Simulation summary

triclinic Pb$_2$HgCrO$_6$ (P$\bar{1}$) by r2SCAN => net magnetic moment μ 0.00 Bohr magnetons per atom
monoclinic SiIBr$_2$ (C2/m) by r²SCAN+D4 => net magnetic moment μ 0.00 Bohr magnetons per atom